Calculated properties

Pb4SnS5 (lead tin sulfide) [C2/m], (0 1 0) face, 8.3 Å thick layer / N12-SX / calculated direct band gap: 1.919 eV
Sn2SSe3 [Cm], two-dimensional structure, layer count 1 / LDA / calculated direct band gap: 0.944 eV
Cu2InAlSe4 (copper indium aluminum selenide) [I-42m], (1 0 0) face, 5.7 Å thick layer / HSE06 / calculated direct band gap: 1.765 eV
MgPbSe2 (magnesium lead selenide) [R3m], (11-20) face, 10.0 Å thick layer / r2SCAN+rVV10 / calculated direct band gap: 2.137 eV
In3GaN2As2 (0 1 0) [Cm], 3.8 Å thick layer / HSE06 / calculated direct band gap: 2.615 eV
CaBi2S4 (calcium bismuth sulfide) [R-3m], two-dimensional structure, layer count 1 / HSE06+D3 / calculated direct band gap: 2.611 eV
SnSSe [C2/c] / HSE06+D3 / calculated direct band gap: 1.984 eV
Sr4Sb2O [I4mm] / r²SCAN / calculated direct band gap: 1.455 eV
aluminum oxide (1 1 0) [C2/c], 9.3 Å thick layer / sX-LDA / calculated direct band gap: 5.191 eV [observed: bulk Al2O3 (hR10, R-3c): band gap = 8.7 eV (ceramic, >99% purity)]
AgCuSnTe3 (silver copper tin telluride) [P21/m], (0 1 0) face, 4.3 Å thick layer / HSE06 / calculated direct band gap: 0.633 eV
Rb2TeO2F4, (110) film, about 10 Å thick ({10-10} on the underlying hexagonal axes), with Tl for the outermost Rb / HISS / calculated direct band gap: 5.231 eV
Ta2W2MoS10 (tantalum tungsten molybdenum sulfide) [Cm], two-dimensional structure, 2 ML / HSE06+D3(BJ) (remark: doubtful) / calculated direct band gap: 0.404 eV
Ca2PbBr6 (calcium lead bromide) [P-31m], (10-11) face, 9.0 Å thick layer / HSE12 / calculated direct band gap: 4.868 eV
Ca2HgBr6 (calcium mercury bromide) [C2/m] / HSE06+D3(BJ) / calculated direct band gap: 3.272 eV
ScSnO2 (scandium tin oxide) [R-3m], (11-20) face, 6.4 Å thick layer / HSE06 / calculated direct band gap: 0.433 eV
PbFI [P4/nmm], sheet, 2 layers / HSE06 / calculated direct band gap: 2.947 eV
LiTlZnSe2 (lithium thallium zinc selenide) [C2/m], (0 1 0) face, 8.3 Å thick layer / HSE06 / calculated direct band gap: 2.747 eV
LiC2HO2 (0 1 0) [P-1], 14.1 Å thick layer / PBEsol / calculated direct band gap: 2.984 eV
HfZr3Se8 (hafnium zirconium selenide) [R-3m], two-dimensional structure, 2 ML / HISS+SOC / calculated direct band gap: 1.165 eV / directionally averaged hole effective mass (harmonic mean): 0.187 mₑ
TlCl [Fm-3m], (110) surface, 11.2 Å film / HSE06 / calculated direct band gap: 3.015 eV [observed: bulk TlCl (Pm-3m): smallest direct gap = 3.42 eV]
Ca2LaTaO6 [C2/m], (010) surface, 5.9 Å film / r2SCAN+D3(BJ)-ATM / calculated direct band gap: 3.216 eV
InGa2P3 [C2], (100) surface, 11.8 Å film / r²SCAN / calculated direct band gap: 1.546 eV
dreyerite (BVO) / HSE06 / calculated direct band gap: 3.876 eV
Ba2PbF6 (barium lead fluoride) [Immm], (0 0 1) face, 19.2 Å thick layer / HISS / calculated direct band gap: 6.856 eV